Computed values

Hf$_4$CN$_3$ in R$\bar{3}$m, v$_{\mathrm{N}}$[0] defect (site 1 of 2), 32-atom simulation cell, with respect to the elemental phases by DFT-PBEsol → E$_{form}$ 3.50 eV
antifluorite Be$_2$B, N$_{\mathrm{i}}$[0] defect, 48-atom cell, Be-rich growth conditions by MS2 (remark: doubtful: it includes the strain energy of another functional's geometry) → E$_{form}$ -2.30 eV
MnGa4 in Im-3m, neutral Mn interstitial, 30-atom cell, Mn-rich by optB88-vdW (remark: doubtful: it includes the strain energy of another functional's geometry) → E$_{form}$ 1.12 eV
D03 Fe$_3$Al, Al$_{\mathrm{Fe}}$[0] defect (next to 4 Al and 4 Fe), 32-atom cell, Fe-rich growth conditions by DFT-PBEsol → E$_{form}$ 0.75 eV
δ-HfN, v$_{\mathrm{N}}$[0] defect, 32-atom cell, Hf-rich growth conditions by DFT-PBE (remark: doubtful) → E$_{form}$ -0.38 eV
WNbTe4, neutral Nb-on-Te antisite (next to 2 Nb and 1 W) in a sheet, 36 atoms per supercell, pure elements as reference by SevenNet-l3i5 (machine-learned potential) → E$_{form}$ 1.93 eV
KICl$_2$ in P2$_1$/c, Cl$_{\mathrm{I}}$[0] defect (3-fold site), 32-atom simulation cell, with respect to the elemental phases by DFT-PBE (remark: doubtful: it includes the strain energy of another functional's geometry) → E$_{form}$ 0.36 eV
IrCoCu2Al4 in Cmm2, neutral Ir-on-Cu antisite, 32-atom cell, from the pure elements by DFT-r2SCAN → E$_{form}$ -0.45 eV
LiBa3N in P63/mmc, neutral Li vacancy, 30-atom cell, from the pure elements by PET-OMat-S (machine-learned potential) → E$_{form}$ 0.19 eV
Ga$_2$AsSb in P3m1, v$_{\mathrm{Ga}}$[0] defect (next to 1 As and 3 Sb), 36-atom simulation cell, with respect to the elemental phases by PET-MAD-S 1.6 (machine-learned potential) → E$_{form}$ 2.22 eV
ferroelectric LiTaO$_3$, Li$_{\mathrm{Ta}}$[0] defect, 40-atom simulation cell, with respect to the elemental phases by DFT-PBE (remark: doubtful: it includes the strain energy of another functional's geometry) → E$_{form}$ 13.57 eV
NbMo in Cmm2, neutral Nb vacancy (site 3 of 3), 24-atom cell, Nb-rich by DFT-PBEsol → E$_{form}$ 3.67 eV
wurtzite GaN in P63mc, neutral N interstitial, 36-atom cell, Ga-rich by PET-OMat-S+D3(BJ) (machine-learned potential) → E$_{form}$ 5.55 eV
In$_5$P$_2$AsSb$_2$ in P1, As$_{\mathrm{i}}$[0] defect, 30-atom simulation cell, with respect to the elemental phases by PBE+D3 (remark: doubtful: it includes the strain energy of another functional's geometry) → E$_{form}$ 2.28 eV
GeSi$_3$ in Amm2, Si$_{\mathrm{i}}$[0] defect, Ge-rich chemical potentials, 32 atoms per supercell, biaxial ε$_∥$ = +0.75% in (11$\bar{2}$0) by PET-OMat-S (machine-learned potential) → E$_{form}$ 3.05 eV
MgZn$_2$O$_3$ in I$\bar{4}$m2, v$_{\mathrm{Mg}}$[0] defect, biaxially strained by -2.4% in the (001) plane, supercell of 30 atoms, pure-element chemical potentials by DFT-PBEsol → E$_{form}$ 8.04 eV
HfTiC$_2$ in R$\bar{3}$m, v$_{\mathrm{Hf}}$[0] defect, 28-atom simulation cell, with respect to the elemental phases by DFT-PBE → E$_{form}$ 8.70 eV
Hf$_3$TiC$_4$ in Cmmm, Hf$_{\mathrm{Ti}}$[0] defect, 32-atom simulation cell, with respect to the elemental phases by SevenNet-l3i5 (machine-learned potential) → E$_{form}$ -0.41 eV
Cr3Si-type Ti$_3$Pt, Pt$_{\mathrm{Ti}}$[0] defect, 32-atom cell, Ti-rich growth conditions by DFT-PBE → E$_{form}$ 1.23 eV
Ge$_3$Si$_3$N$_8$ in P$\bar{6}$, v$_{\mathrm{N}}$[0] defect (next to 2 Ge and 1 Si), 28-atom simulation cell, with respect to the elemental phases by DFT-PBEsol (remark: doubtful) → E$_{form}$ 3.35 eV
zinc-blende GaAs in F-43m, neutral Ga-on-As antisite, 32-atom cell, As-rich by DFT-PBEsol → E$_{form}$ 2.71 eV
SrSnMoO$_6$ in P312, Sn$_{\mathrm{i}}$[0] defect, 27-atom simulation cell, with respect to the elemental phases by DFT-PBE (remark: doubtful: it includes the strain energy of another functional's geometry) → E$_{form}$ 1.94 eV
BaPbSSe in R3m, neutral Pb vacancy, 28-atom cell, from the pure elements by SevenNet-0 (machine-learned potential) → E$_{form}$ 1.96 eV
W$_2$S$_3$Se in P3m1, Se$_{\mathrm{W}}$[0] defect (next to 6 S), 24-atom simulation cell, with respect to the elemental phases by PBE+D3(BJ) → E$_{form}$ 5.91 eV
C15 YIr2 in Fd-3m, neutral H interstitial, 24-atom cell, Y-rich by DFT-r2SCAN → E$_{form}$ 0.37 eV
Ga2TeSe in P63mc, neutral Cu interstitial, 72-atom cell, from the pure elements by r2SCAN+D3(BJ)-ATM (remark: doubtful: it includes the strain energy of another functional's geometry) → E$_{form}$ 1.58 eV
Bi$_5$SbSeTe$_8$, Bi$_{\mathrm{Te}}$[0] defect (site 2 of 8) in a sheet, 30-atom simulation cell, with respect to the elemental phases by r2SCAN+D4 (remark: doubtful: it includes the strain energy of another functional's geometry) → E$_{form}$ 1.12 eV
Si4C3Ge in P-4m2, neutral Si-on-Ge antisite, 32-atom cell, from the pure elements by DFT-r2SCAN → E$_{form}$ -0.27 eV
MgZnO2 in R3m, neutral Zn vacancy, 28-atom cell, from the pure elements by DFT-r2SCAN → E$_{form}$ 6.45 eV
MoAl$_2$ in P4/mmm, v$_{\mathrm{Mo}}$[0] defect, 36-atom cell, Al-rich growth conditions by DFT-r2SCAN → E$_{form}$ 1.96 eV
Ta$_3$W$_4$ in R3, v$_{\mathrm{W}}$[0] defect (site 2 of 2), 35-atom cell, W-rich growth conditions by optB88-vdW (remark: doubtful: it includes the strain energy of another functional's geometry) → E$_{form}$ 3.88 eV
Bi$_5$SbTe$_9$ in Cm, v$_{\mathrm{Te}}$[0] defect (site 2 of 6), 30-atom simulation cell, with respect to the elemental phases by PBE+D3 (remark: doubtful: it includes the strain energy of another functional's geometry) → E$_{form}$ 1.76 eV